| formula | method | remark | result |
|---|---|---|---|
| an adatom of Ag on free-standing monolayer 2H-WSe2 | dielectric-dependent range-separated hybrid r2SCAN | - | most stable charge with Fermi level in mid gap 0.00 e; highest stable charge 1 e; lowest stable charge -1 e |
| adatom of S on free-standing monolayer WS2 (2H) under 2% biaxial compression | hybrid DFT (HSE06) | - | most stable charge with Fermi level in mid gap 0.00 e; only stable charge 0.00 e |
| single W atom adsorbed on a suspended 2H-MoTe2 monolayer | dielectric-dependent range-separated hybrid r2SCAN | a charge is only barely stable | most stable charge with Fermi level in mid gap 0.00 e; highest stable charge 1 e; lowest stable charge -1 e |